DFT results

- cubic RuSi (ruthenium monosilicide) (Pm3̄m, No. 221), gallium diffusion via vacancies, substitutional on the Ru site, paired with a Ru vacancy, chemical potentials limited by the elemental phases or spontaneous vacancy formation, competing compounds neglected: PBEsol on r²SCAN geometries (remark: the same calculation in r2SCAN missed its lab check; may not be converged with the cell's size; diffusion in real samples may be far faster) activation energy of diffusion with equilibrium vacancies, Ru-rich 4.95 eV, activation energy of diffusion with equilibrium vacancies, Si-rich 4.03 eV
- RhAl (Pm-3m), Mg migration by the vacancy mechanism, on Al's site, paired with a vacancy of Al, rich limits set by the pure elements or spontaneous vacancies, ignoring other compounds: optB86b-vdW on r²SCAN geometries (remark: the same calculation in r2SCAN missed its lab check; diffusion in real samples may be far faster) activation energy of diffusion with equilibrium vacancies, Rh-rich 2.11 eV, activation energy of diffusion with equilibrium vacancies, Al-rich 3.84 eV
- hexagonal TiB₂ (titanium diboride) (P6/mmm, No. 191), zinc diffusion via vacancies, substitutional on the Ti site, paired with a Ti vacancy, chemical potentials limited by the elemental phases or spontaneous vacancy formation, competing compounds neglected: optB86b-vdW on r²SCAN geometries (remark: the same calculation in r2SCAN missed its lab check; may not be converged with the cell's size; an upper bound; diffusion in real samples may be far faster) activation energy of diffusion with equilibrium vacancies, Ti-rich 10.36 eV, activation energy of diffusion with equilibrium vacancies, B-rich 7.07 eV
- cubic RuAl (ruthenium aluminide) (Pm3̄m, No. 221), vanadium diffusion via vacancies, substitutional on the Al site, paired with an Al vacancy, chemical potentials limited by the elemental phases or spontaneous vacancy formation, competing compounds neglected: RPBE on r²SCAN geometries (remark: the same calculation in r2SCAN missed its lab check; a lower, disordered structure isn't counted; a lower path may be missing; the vacancy wasn't relaxed in its final electronic state; diffusion in real samples may be far faster) activation energy of diffusion with equilibrium vacancies, Ru-rich 5.59 eV, activation energy of diffusion with equilibrium vacancies, Al-rich 6.85 eV
- cubic TiRu (Pm3̄m, No. 221), lithium diffusion via vacancies, substitutional on the Ru site, paired with a Ru vacancy, chemical potentials limited by the elemental phases or spontaneous vacancy formation, competing compounds neglected: PBEsol on r²SCAN geometries (remark: the same calculation in r2SCAN missed its lab check; an upper bound; diffusion in real samples may be far faster) activation energy of diffusion with equilibrium vacancies, Ru-rich 6.79 eV, activation energy of diffusion with equilibrium vacancies, Ti-rich 5.28 eV
- tetragonal MoSi₂ (molybdenum disilicide) (I4/mmm, No. 139), rhenium diffusion via vacancies, substitutional on the Mo site, paired with a Mo vacancy, chemical potentials limited by the elemental phases or spontaneous vacancy formation, competing compounds neglected: optB86b-vdW on r²SCAN geometries (remark: the same calculation in r2SCAN missed its lab check; may not be converged with the cell's size; a structure wasn't relaxed in its final electronic state; an upper bound; diffusion in real samples may be far faster) activation energy of diffusion with equilibrium vacancies, Mo-rich 9.54 eV, activation energy of diffusion with equilibrium vacancies, Si-rich 8.16 eV
- cubic NiAl (nickel monoaluminide) (Pm3̄m, No. 221), rhenium diffusion via vacancies, substitutional on the Al site, paired with an Al vacancy, chemical potentials limited by the elemental phases or spontaneous vacancy formation, competing compounds neglected: PBEsol on r²SCAN geometries (remark: the same calculation in r2SCAN missed its lab check; an upper bound; diffusion in real samples may be far faster) activation energy of diffusion with equilibrium vacancies, Ni-rich 2.87 eV, activation energy of diffusion with equilibrium vacancies, Al-rich 3.99 eV
- RhSi (Pnma), Ir migration by the vacancy mechanism, starting from Ir on Si's site and a vacancy of Si, whose lowest pair has Ir moved to Rh's site, axes b < a < c, rich limits set by the pure elements or spontaneous vacancies, ignoring other compounds: RPBE on r²SCAN geometries (remark: the same calculation in r2SCAN missed its lab check; may not be converged with the cell's size; diffusion in real samples may be far faster) activation energy of diffusion with equilibrium vacancies, Rh-rich 1.39 eV, activation energy of diffusion with equilibrium vacancies, Si-rich 2.97 eV
- orthorhombic ZrSi₂ (zirconium disilicide) (Cmcm, No. 63), copper diffusion via vacancies, replacing Zr, paired with a vacancy on the Zr sublattice, axis lengths c < a < b, element-rich limits from the pure elements or spontaneous vacancy formation, ignoring other compounds: PBEsol on r²SCAN geometries (remark: the same calculation in r2SCAN missed its lab check; diffusion in real samples may be far faster) activation energy of diffusion with equilibrium vacancies, Zr-rich 6.98 eV, activation energy of diffusion with equilibrium vacancies, Si-rich 4.70 eV
- hexagonal MoC (molybdenum monocarbide) (P6̄m2, No. 187), gold diffusion via vacancies, substitutional on the Mo site, paired with a Mo vacancy, chemical potentials limited by the elemental phases or spontaneous vacancy formation, competing compounds neglected: PBEsol on r²SCAN geometries (remark: the same calculation in r2SCAN missed its lab check; diffusion in real samples may be far faster) activation energy of diffusion with equilibrium vacancies, Mo-rich 8.92 eV, activation energy of diffusion with equilibrium vacancies, C-rich 8.47 eV
- tetragonal Nb₄N₃ (I4/mmm, No. 139), osmium diffusion via vacancies, substitutional on the Nb site, paired with a Nb vacancy, chemical potentials limited by the elemental phases or spontaneous vacancy formation, competing compounds neglected: r²SCAN (remark: this method missed its lab check; diffusion in real samples may be far faster) activation energy of diffusion with equilibrium vacancies, Nb-rich 4.68 eV, activation energy of diffusion with equilibrium vacancies, N-rich 3.06 eV
- hexagonal Zr (zirconium) (P6₃/mmc, No. 194), sodium diffusion via vacancies, replacing zirconium, with a zirconium-site vacancy as its partner: optB86b-vdW on r²SCAN geometries (remark: the same calculation in r2SCAN missed its lab check on differences between solutes) activation energy of diffusion with equilibrium vacancies 2.63 eV, Ea for diffusion at constant cv 0.46 eV